Simulation summary

VO in F-43m by N12 (remark: not the ground state; doubtful) → E_f -1.54 eV per atom; vs measured: VO (face-centred cubic, Fm-3m): formation enthalpy -431.8 kJ/mol (298 K)
trigonal AgAu2PdIn2 in No. 156 by MACE-MPA-0 (machine-learned potential) → E_f -0.20 eV per atom
cubic PbHfO3 in No. 221 by HSE06 (remark: doubtful: it includes the strain energy of another functional's geometry) → E_f -2.63 eV per atom
rhombohedral Ti3VCrN5 in No. 160 by PBEsol → E_f -1.49 eV per atom
BiTlSeTe in P-6m2 by r²SCAN+rVV10 → E_f -0.41 eV per atom
monoclinic Cu4TiPbS4Se2 in No. 8 by HSE06 (remark: doubtful: it includes the strain energy of another functional's geometry) → E_f -0.53 eV per atom
orthorhombic Zr2IrSi2 in No. 71 by LDA (remark: doubtful: it includes the strain energy of another functional's geometry) → E_f -1.07 eV per atom
tetragonal HfAgGe2 in No. 129 by PET-MAD-S 1.6 (machine-learned potential) → E_f -0.29 eV per atom
ScIn3AlN5 in Imm2 by HSE06 → E_f -0.54 eV per atom
orthorhombic SnO in No. 31 by GAM (remark: doubtful: it includes the strain energy of another functional's geometry) → E_f -1.13 eV per atom; vs measured: SnO (P4/nmm): formation enthalpy -280.7 kJ/mol (298 K)
tetragonal Ta5Nb3 in No. 123 by PBEsol → E_f 0.00 eV per atom
Sn4SiGe3 in R3m by LDA → E_f 0.10 eV per atom
monoclinic GeWSSe3 in No. 6 by LAK (remark: doubtful: it includes the strain energy of another functional's geometry) → E_f -0.22 eV per atom
trigonal Mo2Ru in No. 164 by vdW-DF (remark: doubtful: it includes the strain energy of another functional's geometry) → E_f 0.19 eV per atom
trigonal ZrTaSTe3 in No. 156 by r²SCAN+rVV10 (remark: doubtful: it includes the strain energy of another functional's geometry) → E_f -0.84 eV per atom
monoclinic FeMoCo16 in No. 12 by HSE06 (remark: doubtful: it includes the strain energy of another functional's geometry) → E_f -0.07 eV per atom
cubic Ca2AlNbO6 in No. 225 by SevenNet-l3i5 (machine-learned potential) → E_f -2.90 eV per atom
PdBiSn in R3m by MS-PBEl (remark: doubtful: it includes the strain energy of another functional's geometry) → E_f -0.17 eV per atom
orthorhombic Al2B5N4As3 in No. 44 by PBEsol → E_f -0.27 eV per atom
Nb6AgAu3 in Amm2 by LDA (remark: doubtful: it includes the strain energy of another functional's geometry) → E_f -0.11 eV per atom
SiGa in I-4m2 by LDA → E_f 0.24 eV per atom
Sr6In2O in Fm-3m by vdW-DF → E_f -0.96 eV per atom
hexagonal Sn4C2AsSe in No. 187 by MACE-MPA-0 (machine-learned potential) → E_f 0.62 eV per atom
hexagonal Ba2NiSi3 in No. 189 by PBEsol → E_f -0.55 eV per atom
EuAuBi in P63/mmc by PBEsol → E_f -0.72 eV per atom
WTiSe4 in Cmmm by r2SCAN → E_f -0.62 eV per atom
monoclinic TaRe2S3Se3 in No. 8 by N12 (remark: doubtful: it includes the strain energy of another functional's geometry) → E_f -0.58 eV per atom
tetragonal Y4ScP5 in No. 87 by r2SCAN → E_f -1.83 eV per atom
tetragonal Hf2Cu2GaSiAs2 in No. 115 by PBEsol → E_f -0.56 eV per atom
trigonal La2GeBr2 in No. 164 by rev-vdW-DF2 → E_f -1.69 eV per atom
tetragonal CsHI2 in No. 140 by SevenNet-0 (machine-learned potential) → E_f -0.90 eV per atom
trigonal Pd7Au2 in No. 162 by RPA@r²SCAN (remark: doubtful: it includes the strain energy of another functional's geometry) → E_f -0.03 eV per atom